{"formula": "VMn2Si", "sg": "P4/mmm", "case": "-1.5% biaxial strain in the (001) plane", "xc": "vdW-DF2", "average DOS within approximately ±0.2 eV of the Fermi level [states/eV per atom]": 0.813, "average band velocity magnitude at E_F [10⁵ m/s]": 2.264, "DOS spin polarization near E_F [%]": -63.80, "maximum local spin moment [Bohr magnetons]": 0.586, "magneto-crystalline anisotropy energy per atom (positive values indicate an easy axis) [meV/atom]": 0.009, "MAE per unit volume (positive for easy-axis anisotropy) [MJ/m³]": 0.125}
{"formula": "InGaS3", "sg": "Cmc21, No. 36", "case": "uniaxial strain ∥ [001]: +0.5%", "xc": "PET-OMAD-S+D3(BJ) (machine-learned potential)", "mean atomic volume [Å³/atom]": 21.1}
{"formula": "ordered Cd0.5Zn0.5GeO2", "sg": "Imm2, No. 44", "case": "lattice parameters set to CdSn2ZnO4 values", "xc": "HSE", "computed direct band gap [eV]": 2.134}
{"formula": "ordered RhCoHgAl0.75Ga0.25", "sg": "P-43m, No. 215", "case": "1.5 GPa", "xc": "r²SCAN", "DOS spin polarization near E_F [%]": -26.44, "maximum local spin moment [Bohr magnetons]": 1.540}
{"formula": "ordered CsMg0.5Cd0.5AgS2", "sg": "C222, No. 21", "xc": "GGA-PBEsol", "absorption edge at α = 10 μm⁻¹ [eV]": 3.113, "optical reflectivity at a wavelength of 589 nm [%]": 19.53, "589 nm refractive index": 2.583, "imaginary part of the refractive index at 589 nm": 0.001, "193 nm refractive index": 1.719, "imaginary part of the refractive index at 193 nm": 1.503}
{"formula": "Co3Ni5Si4", "sg": "P3m1, No. 156", "xc": "SevenNet-l3i5 (machine-learned potential)", "Hill shear modulus [GPa]": 50.93, "E_Hill [GPa]": 142.0, "C11 [GPa]": 324.5, "C12 [GPa]": 255.6, "C13 [GPa]": 135.4, "C33 [GPa]": 331.9}
{"formula": "BaPbSn2O6", "sg": "R32", "xc": "SevenNet-l3i5 (machine-learned potential)", "minimum optical phonon frequency ω_min at the Γ point (imaginary modes negative) [cm⁻¹]": -76.33}
{"formula": "Ta4Co3Ir3Al6", "sg": "Fmm2", "case": "Fmm2 order with 75% unlike pairs", "xc": "GGA-PBEsol", "average DOS within approximately ±0.4 eV of the Fermi level [states/eV per atom]": 0.836, "DOS spin polarization near E_F [%]": -2.82, "maximum local spin moment [Bohr magnetons]": 0.596}
{"formula": "CaSbO3", "sg": "R-3, No. 148", "case": "lattice parameters set to CaBiO3 values", "xc": "r2SCAN+D3(BJ)", "absorption edge at α = 10 μm⁻¹ [eV]": 2.287, "optical reflectivity at a wavelength of 589 nm [%]": 23.54, "589 nm refractive index": 2.882, "imaginary part of the refractive index at 589 nm": 0.074, "193 nm refractive index": 1.863, "imaginary part of the refractive index at 193 nm": 1.278}
{"formula": "Pb2HfNbO6", "sg": "P4/mmm, No. 123", "case": "P4/mmm atomic arrangement with 67% mixed pairs", "xc": "HSE", "computed band gap [eV]": 0.00}
{"formula": "ordered SnReSe2.5Te1.5", "sg": "P3m1, No. 156", "case": "2 GPa", "xc": "rev-vdW-DF2", "mean atomic volume [Å³/atom]": 23.9}
{"formula": "Y2AsSb", "sg": "P-6m2", "xc": "r²SCAN", "volumetric mass density [g/cm^3]": 5.620, "avg. NN distance r_NN [Å]": 2.997, "a-axis lattice constant [Å]": 4.223, "c [Å]": 28.65}